Calculated properties

Q: What does PBEsol on rescaled r2SCAN geometries give for cleavage through a sheet of As on Ru sites in the (0001) plane of Ru [P63/mmc] (3.95 As per nm² or 1 per 4 primitive cells of the plane, neutral cell, cut between atomic planes 2.13 Å apart) (remark: the same calculation in r2SCAN missed its lab check; may be of another magnetic state)?
A: The change in relaxed work of separation per As atom (bulk-to-surface segregation energy, negative if embrittling) is -1.98 eV and the relative change in relaxed W_sep vs. the pure crystal is -20.7 %.